| formula | space group | case | theory | remark | result |
|---|---|---|---|---|---|
| Tl$_2$MoNaF$_6$ | Fm$\bar{3}$m, cubic | +2% biaxial strain in the (111) plane | DFT-HSE06 | - | highest spin moment of any atom 1.994 μB; strain energy per atom 2.500 meV/atom; mean in-plane stress (negative in compression) 1.172 GPa |
| RuLaRa$_2$O$_6$ | Fm$\bar{3}$m, cubic | - | optB86b-vdW | not the ground state | highest spin moment of any atom 1.916 μB |
| PtMnO$_3$ | R$\bar{3}$, rhombohedral | - | vdW-DF2 | - | highest spin moment of any atom 4.337 μB |
| Ni$_2$Rb$_3$CsO$_4$ | Amm2, orthorhombic | - | DFT-PBEsol | - | highest spin moment of any atom 1.206 μB |
| elpasolite CuKCs$_2$F$_6$ | - | - | DFT-HSE06 | - | highest spin moment of any atom 1.301 μB |
| MnMgTeO$_6$ | P312, trigonal | - | HSEsol | not the ground state | highest spin moment of any atom 2.692 μB |
| rhombohedral TaCoO3 | R-3, no. 148 | - | SCAN+rVV10 | - | highest spin moment of any atom 1.987 μB |
| CuAgF$_6$ | R$\bar{3}$, rhombohedral | -1.2% biaxial strain in the (11-20) plane | AM05 | doubtful: a missing or small moment may come from starting with too little spin, or none | highest spin moment of any atom 0.000 μB |
| MnK$_2$Cl$_5$Br | I4mm, tetragonal | - | optB88-vdW | - | highest spin moment of any atom 2.861 μB |
| MnCaF$_6$ | R$\bar{3}$, rhombohedral | - | DFT-PBEsol | - | highest spin moment of any atom 2.478 μB |
| NiPSe$_3$ (nickel phosphorus triselenide) | C2/m, monoclinic | +3.6% biaxial strain in the (001) plane | DFT-r2SCAN | not the ground state | highest spin moment of any atom 1.391 μB |
| InMn$_2$AgTe$_4$ | I$\bar{4}$2m, tetragonal | +1.5% biaxial strain in the (001) plane | DFT-PBEsol | - | highest spin moment of any atom 4.113 μB; strain energy per atom 1.592 meV/atom; mean in-plane stress (negative in compression) 0.553 GPa |